Formula & Symmetry & Case & Functional & Remark & Result & lab value \\
\hline
HfZr3Ti3Sn & P3m1 & - & PBEsol & - & ΔHf -0.1 eV atom⁻¹ & - \\
Sr2RuPt3Si4 & P-4m2 & - & AM05 & - & V/N 18 Å³ per atom & - \\
Cs₂Hg₂Se₃ & C2/m & - & r2SCAN & - & CBM effective mass 0.21 m0 & - \\
Pb2Ti4O9F2 & C2/m & -1% biaxial strain in the (010) plane & r2SCAN & - & CBM effective mass 1.79 m0 & - \\
Sn₃Si & Imm2 & external pressure of 1.5 GPa & PBEsol & - & V/N 30 Å³ per atom & - \\
CuN3 & I41/amd & at 2 GPa & r²SCAN+rVV10 & - & calculated Eg 1.0 eV & CuN3 (I41/a) at ambient pressure: band gap = 4.17 eV \\
Ag₂Al & Pmmn & biaxially strained by -1.5% in the (001) plane & r2SCAN & - & length of lattice vector a 2.923 Å; lattice constant b 3.902 Å; unit-cell parameter c 8.637 Å; volumetric mass density 8.184 g/cm³; mean nearest-neighbour distance 2.771 Å; shortest Al nearest-neighbour distance 2.745 Å & unstrained Ag2Al (Mg type (hP2), P63/mmc): density = 8.12 g/cm³ \\
TlNiInF₆ & P312 & - & DD-RSH-CAM & - & maximum atom-resolved spin moment 1.869 μB & - \\
Ni₂NbGe₂ & I4/mmm & - & vdW-DF2 & - & V/N 15 Å³ per atom & - \\
Mo₃S₄Se₂ & Cm & biaxially strained by +1.5% in the (001) plane & GFN1-xTB (tight binding) & doubtful: it relaxed to a cell whose proportions differ from the given one's by over 8% & V/N 19 Å³ per atom & - \\
Cu₃SbTe₄ & Pmm2 & Aem2 ordering & PBEsol & - & calculated Eg 0.0 eV & - \\
KFeTa2O6 & Fm-3m & - & r2SCAN & not the ground state; doubtful: the run may have ended in a false, metastable or unconverged electronic or spin state & ΔHf -2.4 eV atom⁻¹ & - \\
GeC & P3m1 & lattice parameters set to SiC values & r²SCAN+D3(BJ) & - & calculated Eg^dir 4.000 eV & - \\
SrEu4Ag5 & P4/mmm & on the lattice of SrCa4Ag5 & HSE06 & - & calculated Eg 0.0 eV & - \\
A15 Cr₃Si & - & biaxially strained by +1% in the (001) plane & r²SCAN-L & - & DOS near EF (about ±0.2 eV) 0.706 states/eV per atom; E_strained − E_unstrained 3.853 meV per atom; average in-plane stress (tensile positive) 5.419 GPa & - \\
Cu₄CdHgCl₈ & Amm2 & lattice parameters set to Cu₄CdHgBr₈ values & GFN1-xTB (tight binding) & doubtful & hole effective mass (harmonic mean over directions) 4.904 m0 & - \\
Ca2Ir2Al & Immm & +1.5% uniaxial strain along [001], other dimensions held & MACE-MPA-0 (machine-learned potential) & - & E_strained − E_unstrained 1.831 meV per atom; σ (uniaxial, tension positive) 1.838 GPa & - \\
Hf₂FeIr₃ & Cmmm & uniaxially strained by +0.75% along [001] & N12 & - & DOS near EF (about ±0.2 eV) 0.758 states/eV per atom; DOS spin polarization near EF -32.55 %; maximum atom-resolved spin moment 1.785 μB; E_strained − E_unstrained 0.444 meV per atom; σ (uniaxial, tension positive) 1.205 GPa & - \\
ZrTi₂S₃Se₃ & Cm & - & HSE06+D3(BJ) & - & calculated Eg^dir 0.715 eV & - \\
Pb₂Sn₂HgS₅ & R3m & - & BEEF-vdW & doubtful: it includes the strain energy of another functional's geometry & ΔHf -0.4 eV atom⁻¹ & - \\
MnFeRhGe & F4̄3m & biaxially strained by -0.8% in the (111) plane & LDA & - & calculated Eg 0.0 eV & - \\
Pt₅Cu₇ & Cmmm & - & EAM (force field) & - & bulk modulus B 172 GPa & - \\
ZnSnO₃ & R32 & - & SevenNet-l3i5 (machine-learned potential) & without LO-TO splitting & ω_max(Γ) 621 cm-1 & - \\
NbSe₂ & P6₃/mmc & - & r²SCAN+D3(BJ) & - & DOS near EF (about ±0.4 eV) 0.600 states/eV per atom & - \\